Computed values

Formula; Case; Functional; Remark; Mean abs(C_Q) of O-17 over all sites [MHz]; Magnitude of the ¹⁷O quadrupole coupling constant C_Q averaged over the 3 atoms with 2 metal nearest neighbors [MHz]; Magnitude of the ¹⁷O quadrupole coupling constant C_Q averaged over the 92 atoms with 3 metal nearest neighbors [MHz]; Magnitude of the ¹⁷O quadrupole coupling constant C_Q averaged over the 13 atoms with 4 metal nearest neighbors [MHz]
a-InGaO (In:Ga = 1:5); 108 O atoms, defect-free, quenched sample 5; LAK on r2SCAN geometries; "such values missed their lab check; a learned potential made the glass"; 4.57; 4.85; 4.81; 2.81